formula	space group	system	method	remark	result
Ti3AlC2	P63/mmc	-	r2SCAN+SOC	not checked against measurements	resistivity–mean free path product for transport along a, constant-λ approximation 15.0 ×10⁻¹⁶ Ω m²; ρ₀λ product along c (constant mean free path approximation) 66.3 ×10⁻¹⁶ Ω m²; product of bulk resistivity and electron mean free path, averaged over current directions, with constant mean free path 20.2 ×10⁻¹⁶ Ω m²
surface reaction Mo(NH)F(ads) → Mo(NH)(ads) + F(ads) on the Mo/N-terminated (001) plane of β-Mo2N	-	-	rev-vdW-DF2	-	Mo-F bond length in the transition state (breaking bond) 2.66 Å; transition-state imaginary-mode wavenumber with immobile slab atoms, sign dropped 66 1/cm; q_ads(TS), net Bader charge -0.83 e; ΔZPE‡ (forward) -0.02 eV
amorphous Al2O3 with 7.2 OH per nm²	-	reaction [C5H7O2]* + MoOCl4 → Cl* + [C5H7O2]MoOCl3* at a full inhibitor layer of acetylacetone (enol) (bound by Hacac + OH* → C5H7O2* + H2O; 3.6 per nm²), 1.11 nm² cell	rev-vdW-DF2//r2SCAN+rVV10	not checked against measurements; a higher saddle may lie on the way; an unconfirmed saddle; one patch of a glass that a learned potential made; the adsorbed precursor is ionized, so this holds only at about one per cell; the slab has a lower form	reaction barrier from the adsorbed state 3.15 eV
Al/Ni-terminated (110) face of NiAl with one nitrogen atom substituted at a top-layer aluminum site	-	N displaced from the lattice site after relaxation	r2SCAN+rVV10 on rescaled rev-vdW-DF2 geometries	the same calculation in rev-vdW-DF2 missed its lab check on pure metals	ΔE for host + NH3(g) → host with N in place of one Al + 3/2 H2(g) + Al(s) 3.15 eV; seg. energy (ref. like site at depth 4.2 Å, negative favors this site) -1.58 eV
clean amorphous HfO2	-	-	PBEsol ΔSCF on r2SCAN+rVV10 geometries	its lab check passed, but had no case like this; one small patch, and a learned potential made the glass	interior O 1s XPS peak position (ca. 5 Å deep) on a vacuum-referenced binding-energy scale calibrated with one measured line 535.77 eV
substitutional P on the Se site in a freestanding puckered GeSe monolayer	-	-	hybrid DFT (HSE06)	a lower bound, as the guest's own compounds aren't counted; not checked against measurements	charge-neutral formation energy, Ge-rich limit, P from black phosphorus 1.23 eV; charge-neutral formation energy, Se-rich limit, P from black phosphorus 1.59 eV
α-quartz SiO2	P3221	C on Si's site next to Ga on Si's site, charge 0, C1 symmetry	DFT (r2SCAN)	-	smallest bond length r(C–O) at the defect centre 1.237 Å; total spin magnetic moment 1 μ_B
reaction H2* + Br* → HBr* + H* on N-terminated ε-TaN(10-11)	-	-	harmonic transition-state theory on RPBE//rev-vdW-DF2	the barrier may be too low, as DFT didn't follow the whole path; a reactant or product has no intact minimum	log10 of the reverse reaction rate per site in s⁻¹ at unit coverages and 300 °C 2.8
Al/V co-substituted Pca2₁ HfO2 (Al on 3.12% of cation sites, V on 3.12% of cation sites)	-	fully relaxed, single Hf30AlVO64 SQS	DFT-PBEsol	-	mean static relative permittivity at constant strain 26.1; static dielectric constant along the long a axis at fixed strain 24.1; κ along b (static, fixed strain) 27.5; clamped static relative permittivity along the polar axis c 26.7
Si(100)-2×1 with the dangling bond of every dimer atom saturated by one H	-	etch step (*Si)2(*SiH)SiH + HCl(g) → (*Si)(*SiH)SiHCl + *SiH (HCl breaking the Si-Si back bond; biaxially strained by +2%), 1.23 nm² supercell	r2SCAN+rVV10	this method missed its lab check on barriers	activation energy E_a with respect to the adsorbed reactant state 1.26 eV; transition-state energy relative to the separated reactants 1.07 eV; ΔE‡_rev 1.38 eV; overall reaction barrier, taken as the greatest climb from any state to one after it 1.26 eV
h-BN	-	Pd at an interstitial site	DD-RSH-CAM	a lower state may be missing; this method missed its lab check	highest stable charge q 2 e; lowest charge state that is stable -2 e
gaseous RhCp(chd)	-	name: (1,3-cyclohexadiene)(cyclopentadienyl)rhodium	ωB97X-D3(BJ)	-	shortest central atom–ligand distance d(Rh–C) 2.086 Å; maximum centre-to-ligand Rh–C distance 2.286 Å; Cp-Rh-chd angle 176 degrees
amorphous In-Zn mixed oxide with a molar In-to-Zn ratio of 1:1	-	In atom (bonded to 5 O; 2.13 Å from the defect) at an O vacancy (charge +2; the missing O was bonded to 3 In and 1 Zn; nearest metals In at 2.1 Å, Zn at 2.5 Å, In at 2.6 Å, In at 2.6 Å and In at 3.5 Å)	HSE06 on r2SCAN geometries	such values missed their lab check, which had only other elements; a learned potential made the glass; includes a lasting rearrangement of the glass	¹¹⁵In C_Q 161 MHz
amorphous In-Ga-Zn oxide (In:Ga:Zn = 2:1:2)	-	Zn atom (bonded to 4 O; 3.92 Å from the defect) at interstitial H (charge -1; as H on metal; nearest metals In at 1.9 Å, In at 2.0 Å, Zn at 3.1 Å, Zn at 3.2 Å and In at 3.3 Å)	DFT (r2SCAN)	such values missed their lab check; a learned potential made the glass; the structure isn't a minimum in HSE06; usually not the lowest form at this charge	nuclear quadrupole coupling constant C_Q of ⁶⁷Zn 27.6 MHz; asymmetry parameter of the nuclear quadrupole interaction 0.64
gaseous VO	-	name: vanadium monoxide	binary-encounter-Bethe (BEB) theory on Hartree-Fock orbitals with an ωB97M-V threshold	not checked against measurements; Hartree-Fock's electronic state may differ from DFT's	peak electron-impact total ionization cross section (TICS) 5.26 Å²; peak position of the electron-impact ionization cross section 75 eV
amorphous In-Ga-Zn oxide (In:Ga:Zn = 1:2:1)	-	99 O atoms, defect-free, quenched sample 1	HSE06 on r2SCAN geometries	such values missed their lab check; a learned potential made the glass	¹⁷O C_Q magnitude averaged over all sites 4.15 MHz; average absolute nuclear quadrupole coupling constant (C_Q) of ¹⁷O for the 57 sites with 3-fold metal coordination 5.19 MHz; average absolute nuclear quadrupole coupling constant (C_Q) of ¹⁷O for the 42 sites with 4-fold metal coordination 2.73 MHz
orthorhombic tantalum nitride Ta3N5	Cmcm, no. 63	C atom occupying a N lattice site, Wyckoff 4c, CN = 4 (Ta), d_avg = 2.14 Å	DD-RSH-CAM	an unsure finite-size correction; this method missed its lab check	transition level (+5/-1) above E_v 1.33 eV; transition level (+5/-1) below E_c 0.97 eV
O-covered Mo(110) (0.50 ML, threefold sites, 2×1)	-	C atom (bonded to 2 H, C and Ru) of intact adsorbed RuCpEt(CO)2, adsorption density 0.89 nm⁻²	PBEsol ΔSCF on r2SCAN+rVV10 geometries	not checked against measurements	core-level C 1s binding-energy shift (relative to C bonded to 2 H, C and Ru in gaseous RuCpEt(CO)2, after adding the adsorbate-free surface's work function) -0.98 eV
aqueous Hf-O scission with HF2⁻ as the etching species (Hf(OH)3-OHf(OH)3 cluster for HfO2)	-	microsolvated by 2 extra waters, 1 mol/L etchant, metal binds the entering ligand first	r2SCAN-D4/SMD//B3LYP-D4	this method missed its lab check; includes the metal's uptake of water; the metal may hold too few waters; forms with a further bridge, which can be much lower, were left out	relative Gibbs energy of IM3 (bond unbroken, new non-aqua ligand on the metal center, separated reactants = 0, 25 °C) -165.6 kJ/mol; relative Gibbs energy of TS4 (Hf-O bond breaking, 25 °C, separated reactants set to zero) -107.4 kJ/mol; free energy of the product complex with respect to the isolated reactants at 25 °C -122.5 kJ/mol
single H atom adsorbed on a suspended 2H-MoSe2 monolayer	-	-	hybrid DFT (HSE06)	the same atoms are lower as another defect; not checked against measurements	formation energy for charge state q = 0, with H2 gas as the source 1.75 eV
wurtzite GaN	-	Mo atom occupying a Ga lattice site, total spin moment of 1 μB in the +2 charge state and 2 μB in the +1 charge state	DD-r2SCAN	such values missed their lab check	vertical emission energy for radiative electron capture at charge state +2 1.67 eV; vertical photoionisation energy for electron release from charge state +1 2.97 eV; vertical emission energy for radiative hole capture at charge state +1 0.72 eV; vertical absorption energy for exciting a valence band electron to the defect at charge +2 2.02 eV
free pair of neutral niobium and indium atoms	-	b = 0 trajectory on the lowest electronic state found, as a function of relative translational energy	scalar-relativistic PBE0	not checked against measurements	turning-point distance for a collision energy of 1000 eV 0.697 Å; turning-point distance for a collision energy of 3000 eV 0.4942 Å
SiH2Cl adsorbed on Ni(111)	-	-	r2SCAN+rVV10//rev-vdW-DF2	the same calculation in rev-vdW-DF2 missed its lab check	formation energy relative to SiH4(g), HCl(g) and H2(g) -2.76 eV
gaseous SiF(NH3)	-	name: amminefluorosilicon	ωB97X-D3(BJ)	-	Si–F separation 1.662 Å; Si–N separation 2.093 Å; F–Si–N angle 87 degrees
the aqueous cleavage of the Ga-O bond of GaF2(H2O)-OGa(OH)2(H2O) (a cluster model of Ga2O3) by HF2⁻	-	3 further explicit waters, etchant at 1 mol/L, a path on which the metal first binds the new group	r2SCAN-D4/SMD//B3LYP-D4	this method missed its lab check; includes the metal's uptake of water; the metal may hold too few waters; forms with a further bridge, which can be much lower, were left out	Gibbs free energy of the reactant complex relative to the separated reactants at 25 °C -23.4 kJ/mol; Gibbs free energy difference ΔG at 25 °C of transition state 1 (Ga-F formation accompanied by H transfer) with respect to the sum of the isolated reactants -15.6 kJ/mol; G_rel of the 1st intermediate (intact bond, new metal-bound group other than H2O, T = 25 °C, referenced to separated reactants) -46.4 kJ/mol; relative free energy of TS2 at 25 °C (Ga-F bond formation, separated reactants taken as zero) -29.2 kJ/mol; free energy of intermediate 2, with the bond unbroken and a new non-aqua ligand on the metal centre, relative to the isolated reactants at 25 °C -68.4 kJ/mol; ΔG(separated reactants → Ga-O cleavage TS3) at 25 °C -37.2 kJ/mol
cubic AlSb	-	Cu atom occupying an Al lattice site, net charge -2 per defect, number density 1 x 10^20/cm^3, scattering by free charge carriers excluded	r2SCAN + T-matrix and Boltzmann transport	this method missed its lab check on dopants that give free carriers; the defect's scattering is probably a little low	defect contribution to the mean phonon scattering rate at 0.5 THz 0.022 ns⁻¹; defect contribution to the mean phonon scattering rate at 1 THz 0.60 ns⁻¹; defect contribution to the mean phonon scattering rate at 1.5 THz 14 ns⁻¹; defect contribution to the mean phonon scattering rate at 2 THz 42 ns⁻¹; defect contribution to the mean phonon scattering rate at 3 THz 36 ns⁻¹
orthorhombic Y3Os intermetallic	Pnma, no. 62	r2SCAN-relaxed structure, c < a < b	r2SCAN + Boltzmann transport with a constant mean free path	this method missed its lab check; the bands' parts of the mean Hall coefficient nearly cancel, so unequal scattering could change even its sign	low-field ordinary Hall constant at 295 K for a field applied along the a direction (positive if hole-like) -0.693 ×10⁻¹⁰ m³/C; low-field ordinary Hall constant at 295 K for a field applied along the b direction (positive if hole-like) -12.5 ×10⁻¹⁰ m³/C; initial slope dρ_H/dB of the ordinary Hall resistivity at 295 K for B ∥ c (negative if electron-like) -2.47 ×10⁻¹⁰ m³/C; directionally averaged low-field Hall coefficient R_0 at T = 295 K -5.23 ×10⁻¹⁰ m³/C
reaction Al(C2H5)(Cp)* → Al(Cp)* + C2H5* on Al-terminated θ-CuAl2(001)	-	-	harmonic transition-state theory on RPBE//rev-vdW-DF2	a bond is so stretched that an adsorbate may be little more than its pieces; the path may not begin at the reactant's pose	log10 of the forward rate coefficient in s⁻¹ at 200 °C 5.9; log10 of the forward rate coefficient in s⁻¹ at 300 °C 6.9; log10 of the forward rate coefficient in s⁻¹ at 400 °C 7.7
nitrided SiO2 film on the polar 4H-SiC surfaces	-	model's 3 Si atoms bonded to three O and one C in the amorphous SiO2 in a stack	PBEsol on HSE06 geometries	atoms' shifts narrowly missed their lab check; one small model of the interface; the frozen core made Si's shifts 12% too large in test molecules; includes this model's interface dipole	mean initial-state Si 2p binding-energy shift (relative to the mean line inside the 4H-SiC) 1.01 eV; lowest initial-state Si 2p binding-energy shift (relative to the mean line inside the 4H-SiC) 0.87 eV; highest initial-state Si 2p binding-energy shift (relative to the mean line inside the 4H-SiC) 1.22 eV
gas-phase reaction WO2F2 + H2 → WO2HF + HF	-	-	ωB97M(2)//PBE0-D3(BJ)	not checked against measurements	one-step barrier height in enthalpy at 298 K with respect to the free reactants 135.3 kJ/mol
tetragonal tungsten silicide WSi2	I4/mmm, no. 139	vacancy-mediated Cu diffusion, substituting for W, as a complex with a vacant W site	optB86b-vdW on r2SCAN geometries	the same calculation in r2SCAN missed its lab check; may not be converged with the cell's size; an upper bound	activation energy of diffusion at a fixed vacancy concentration 6.24 eV
a-InGaZnO4 obtained at a quenching rate of 270 K ps⁻¹	-	O atom (bonded to 1 In, 1 Ga and 1 Zn; to 1 In, 1 Ga and 2 Zn without the defect; 3.05 Å from the defect) at an O vacancy (charge +2; the missing O was bonded to 1 In and 2 Zn; nearest metals Zn at 1.9 Å, Zn at 2.3 Å, In at 2.4 Å, Zn at 3.3 Å and In at 3.3 Å)	DFT (r2SCAN)	such values missed their lab check; a learned potential made the glass	¹⁷O quadrupole coupling constant (C_Q) -5.16 MHz; asymmetry parameter of the nuclear quadrupole interaction 0.76